Simulation summary

Formula  System  Functional  Remark  Result
12.5 O per nm² adsorbed on Ge(100)-(2×1) with both atoms of every dimer singly capped by H  reaction 1/2 O2(g) → O(surface), surface unit cell of 1.28 nm²  RPBE//r2SCAN+rVV10  r2SCAN+rVV10 missed its lab check on metals; a rebuilt layer, which a real surface needn't reach  ΔEr averaged over coverage from 0 to this value -2.35 eV; mean ΔE_rxn from 6.2 nm⁻² up to this coverage -2.37 eV
Ru(10-10) slab, initially bare, with Br surface coverage of 13.1 atoms per square nanometre  reaction 1/2 Br2(g) → Br(surface), surface unit cell of 0.92 nm²  RPBE//r2SCAN+rVV10  r2SCAN+rVV10 missed its lab check; a rebuilt layer, which a real surface needn't reach; its electronic state is in doubt; r2SCAN+rVV10's magnetism here may be an artefact  ΔEr averaged over coverage from 0 to this value -0.97 eV; mean ΔE_rxn from 8.7 nm⁻² up to this coverage 0.13 eV
Rh(100) slab, initially bare, with Cl surface coverage of 0.9 atoms per square nanometre  reaction HCl(g) → Cl(surface) + 1/2 H2(g), surface unit cell of 1.15 nm²  r2SCAN+rVV10  this method missed its lab check; its electronic state is in doubt  ΔEr averaged over coverage from 0 to this value -1.79 eV
F adsorbed on clean Si(111)-2×2 (adatom and rest-atom structure), 2.6 atoms/nm²  reaction F(g) → F(surface), surface unit cell of 1.53 nm²  r2SCAN+rVV10  this method missed its lab check on metals; a rebuilt layer, which a real surface needn't reach  ΔEr averaged over coverage from 0 to this value -5.80 eV